crystal  symmetry  system  functional  result
rhombohedral Hf5Sn2C3 (0001) surface  R-3m, no. 166  -  r2SCAN  adsorption energy E_ads of F at the r2SCAN level -3.256 eV
tetragonal Hf3Zn2Ga10Al  P4mm, no. 99  -  r²SCAN+rVV10  density 8.82 g cm⁻³; energy above the convex hull of competing phases 79 meV/atom; cohesive energy 3.85 eV/atom; total density of states (TDOS) at EF 0.30 per eV per atom
SrB6  Pm-3m  (111) surface  r2SCAN  adsorption energy E_ads of O at the r2SCAN level -1.581 eV
monoclinic BaGaN  C2/m, no. 12  -  r²SCANh  density 5.18 g cm⁻³; energy above the convex hull of competing phases 68 meV/atom
tetragonal MgHgSe2  I-42d, no. 122  -  r2SCAN  rigidity modulus 15 GPa; Young's modulus E 42 GPa
TbIrGa3  Pnma  (001) surface  r2SCAN  workfunction 3.06 eV
monoclinic La2ZnSi  P21/m, no. 11  -  r2SCAN  bulk modulus 54 GPa
SrCrO4  P21/c  -  an optimally tuned hybrid (PBE-based, with a spin-orbit correction)  offset of the lowest direct gap above the band gap, calculated with the optimally tuned hybrid 0.03 eV
orthorhombic Zr3InC  Cmcm, no. 63  -  r2SCAN  bulk modulus 129 GPa
thiospinel NiRh2S4 (100) surface  -  -  r2SCAN  r2SCAN energy change on adsorption of CH4 without dissociation -0.10 eV
tetragonal hafnium germanate (HfGeO4)  I41/amd, no. 141  -  DD-r²SCANH with spin-orbit coupling  bandgap difference (lowest direct − fundamental, DD-r2SCANH) 0.00 eV
CaCu2Al  P63/mmc  -  r2SCAN  enthalpy of formation -0.28 eV/atom